At the r²SCAN with HSE06 band edges level, Y3Ge5 on AlSb(001) (remark: this method failed a lab check: a barrier's change between two contacts on one III–V crystal; this method failed a lab check: a barrier's change between two nitrides or other such compounds on Si or Ge) shows an electron barrier of 0.98 eV and a hole barrier of 0.60 eV.
According to r²SCAN+rVV10 with HSE06 band edges, orthorhombic CaTi2O4(001) on top of rhombohedral Al2O3(01-12) (remark: this method failed a lab check: a barrier's change between two metals on one substrate) has an electron barrier of 2.72 eV and a hole barrier of 5.48 eV.
At the r²SCAN+rVV10 with HSE06 band edges level, monolayer SnSe on AuAl2(111) (remark: the sheet didn't stay whole; this method failed a lab check: a barrier's change between two contacts, against spectra) shows an electron barrier of 0.722 eV and a hole barrier of 0.823 eV.
In the lab, CoSi on SiC (α) shows a Schottky barrier for electrons of 1.05 eV (n-type, polycrystalline silicide contact). At the r²SCAN with HSE06 band edges level, a CoSi/6H-SiC(000-1) Schottky junction (remark: this method failed its lab check) shows an electron barrier of 1.06 eV and a hole barrier of 1.85 eV.